Interstitial Zr in elemental silicon (Si) (charge 0, spin 1, about C3v symmetry, nucleus: Si with 4 Si at 2.33 to 2.35 Å, 4.54 Å from the atom with the most spin, mean of 6 alike) was studied in DD-PBE0 on HSE06 geometries (remark: the ground state is unsure; not fully relaxed), where its integrated spin magnetization in the atom's Voronoi volume equals 0.009 electrons.

An O atom (bonded to 4 In; 3.07 Å from the defect) at an O vacancy holding one H (charge -1; as H on metal; the missing O was bonded to 1 In and 2 Ga; nearest metals Zn at 1.7 Å, In at 1.8 Å, In at 2.3 Å, In at 2.4 Å and Ga at 3.5 Å) in amorphous oxide with a metal composition of In:Ga:Zn = 4:1:1 was studied in DFT (r2SCAN) (remark: such values missed their lab check; a learned potential made the glass; metals trap two of the electrons, and in HSE06 such forms are almost never as stable as charge +1), where its NQCC C_Q for ¹⁷O equals -1.94 MHz and its quadrupolar asymmetry equals 0.24.

The reaction Si-O + HCl → Si-Cl + H-O of one molecule with one Si-O bond in glassy SiO₂ (at one typical 1.62 Å bond of the attacked SiO4 unit, leaving O shared by 2 Si with a bond angle of 140°, molecule adjacent prior to reaction) was studied in r²SCAN+rVV10 (remark: a learned potential made the glass), where its interatomic distance from the attacked Si center to the leaving-group O equals 1.63 Å, its Si(attacked)–Cl(molecule) distance equals 4.14 Å, its distance between the Cl of the molecule and the transferred H equals 1.29 Å and its distance of the transferred hydrogen atom from the leaving oxygen atom equals 3.12 Å.

Within DFT (r2SCAN), Rh vacancy in RhSi (space group Pnma) (remark: not checked against measurements; a lower path may exist) is found to have a migration volume ΔV_m along [001] of 4.5 Å3, an attempt frequency ν* along the c axis (Vineyard) of 200 THz and an unstable-mode frequency (magnitude) at the saddle point for diffusion along [001] of 3.5 THz.